First-principles data

* PbFe2P4O14 [P-1], S substituting for O (site 1 of 7), 1 in 28: LDA (remark: not the ground state) total spin magnetic moment of the cell 20 μ_B, highest spin magnetic moment among all atomic sites 4.189 μ_B
* monoclinic Ag1 C1 N1 O1 [P2₁/m], substitutional germanium impurity at the nitrogen site, 1 in 8: LDA total spin magnetic moment of the cell 1 μ_B, highest spin magnetic moment among all atomic sites 0.361 μ_B
* beta-PbO₂ [P4₂/mnm], substitutional magnesium impurity at the lead site, 1 in 8: AM05 (remark: doubtful: a missing or small moment may come from starting with too little spin, or none) total spin magnetic moment of the cell 0.000 μ_B, highest spin magnetic moment among all atomic sites 0.007 μ_B
* cubic Cr1 Sb1 Se1 [P2₁3], neutral vacancy on the antimony sublattice, 24-atom cell: r2SCAN total spin magnetic moment of the cell 25 μ_B, highest spin magnetic moment among all atomic sites 3.415 μ_B
* trigonal Cd1 Se1 Te5 Zn5 [P3m1], substitutional iodine impurity at the selenium site, 1 in 4: r²SCAN+rVV10 (remark: doubtful: the moment doesn't fit the electron count, so bands are partly filled on this k-mesh) total spin magnetic moment of the cell 0.778 μ_B, highest spin magnetic moment among all atomic sites 0.042 μ_B
* Mn1 S2, neutral vacancy on the sulfur sublattice in a sheet, 36-atom cell: mBEEF total spin magnetic moment of the cell 38 μ_B, highest spin magnetic moment among all atomic sites 3.639 μ_B
* cubic Br1 I3 Na4 [Pm3̄m], substitutional tellurium impurity at the iodine site, 1 in 12: PBEsol total spin magnetic moment of the cell 1 μ_B, highest spin magnetic moment among all atomic sites 0.472 μ_B
* monoclinic Au1 O12 Y7 [C2/c], far pair: PBEsol total spin magnetic moment of the cell 4 μ_B, highest spin magnetic moment among all atomic sites 0.826 μ_B
* MgZn6O7 [R3], neutral Zn vacancy (site 1 of 2), 28-atom cell: vdW-DF2 (remark: doubtful: the moment doesn't fit the electron count, so bands are partly filled on this k-mesh) total spin magnetic moment of the cell 1.867 μ_B, highest spin magnetic moment among all atomic sites 0.219 μ_B
* alpha-SrTa₂O₆, substitutional hafnium impurity at the strontium site, 1 in 4: r²SCAN+D3(BJ)-ATM (remark: doubtful: the moment doesn't fit the electron count, so bands are partly filled on this k-mesh) total spin magnetic moment of the cell 0.667 μ_B, highest spin magnetic moment among all atomic sites 0.118 μ_B
* Mg2Cr3GaS8 [R-3m], neutral Mg-on-Cr antisite, 28-atom cell: r²SCAN+rVV10 (remark: not the ground state) total spin magnetic moment of the cell 14 μ_B, highest spin magnetic moment among all atomic sites 2.886 μ_B
* cotunnite HfO₂, substitutional cobalt impurity at the hafnium site, 12.5% Co: PBEsol total spin magnetic moment of the cell 3 μ_B, highest spin magnetic moment among all atomic sites 1.984 μ_B
* YCd2BiO6 [R3], neutral Cd vacancy (site 2 of 2), 30-atom cell: vdW-DF2 total spin magnetic moment of the cell 1.999 μ_B, highest spin magnetic moment among all atomic sites 0.407 μ_B
* beta-V₂O₅, substitutional lead impurity at the vanadium site (4-fold site), 1 in 8: r²SCAN+D3(BJ) total spin magnetic moment of the cell 1 μ_B, highest spin magnetic moment among all atomic sites 0.694 μ_B
* orthorhombic Br1 I1 Pb1 [Pnma], substitutional indium impurity at the lead site, 1 in 8: PBEsol (remark: doubtful: the moment doesn't fit the electron count, so bands are partly filled on this k-mesh) total spin magnetic moment of the cell 0.788 μ_B, highest spin magnetic moment among all atomic sites 0.233 μ_B
* rhombohedral C1 Cs1 O3 [R3̄c], neutral vacancy on the cesium sublattice, 40-atom cell: WC (remark: doubtful: the moment doesn't fit the electron count, so bands are partly filled on this k-mesh) total spin magnetic moment of the cell 3.298 μ_B, highest spin magnetic moment among all atomic sites 0.188 μ_B
* rhombohedral Cl6 Cs1 Sb1 [R3̄], neutral vacancy on the chlorine sublattice, 32-atom cell: rSCAN total spin magnetic moment of the cell 1 μ_B, highest spin magnetic moment among all atomic sites 0.201 μ_B
* Hf2Zr2SnSe10 [P-3m1], neutral Zr vacancy, 45-atom cell: LDA (remark: doubtful: the moment doesn't fit the electron count, so bands are partly filled on this k-mesh) total spin magnetic moment of the cell 1.016 μ_B, highest spin magnetic moment among all atomic sites 0.162 μ_B
* Ta3NbO10 [P1], neutral Ta vacancy (site 1 of 3), 28-atom cell: LDA total spin magnetic moment of the cell 1 μ_B, highest spin magnetic moment among all atomic sites 0.446 μ_B
* stannite Cu₂ZnGeSe₄ [I4̄2m], substitutional manganese impurity at the germanium site, 1 in 4: rev-vdW-DF2 (remark: doubtful: the moment doesn't fit the electron count, so bands are partly filled on this k-mesh) total spin magnetic moment of the cell 3.16 μ_B, highest spin magnetic moment among all atomic sites 3.676 μ_B
* orthorhombic F1 H1 Mg1 O1 [Pnma], substitutional phosphorus impurity at the oxygen site, 1 in 8: LAK total spin magnetic moment of the cell 1 μ_B, highest spin magnetic moment among all atomic sites 0.384 μ_B
* monoclinic Ge2 Hf1 N8 Si3 [C2/m], substitutional gallium impurity at the silicon site (6-fold site), 1 in 6: MS1 (remark: doubtful) total spin magnetic moment of the cell 0.478 μ_B, highest spin magnetic moment among all atomic sites 0.072 μ_B
* monoclinic Ga2 In5 P1 Sb6 [Cm], neutral vacancy on the gallium sublattice (site 1 of 2), 42-atom cell: r2SCAN (remark: doubtful: the moment doesn't fit the electron count, so bands are partly filled on this k-mesh) total spin magnetic moment of the cell 0.795 μ_B, highest spin magnetic moment among all atomic sites 0.138 μ_B
* delafossite AgAlO₂ [R3̄m], substitutional chromium impurity at the silver site, 25% Cr: TASK total spin magnetic moment of the cell 5 μ_B, highest spin magnetic moment among all atomic sites 3.802 μ_B